With r2SCAN, we obtain for H in an interstitial site at the (10-12) twin boundary of WC-structured TaN (most stable site, one solute atom per 0.69 nm²) a shortest H-Ta distance from the solute of 1.93 Å, a shortest H-N distance from the solute of 2.36 Å, an atoms-in-molecules (AIM) charge of the H solute atom of -0.60 e and a Voronoi volume of the H solute of 10.9 Å3.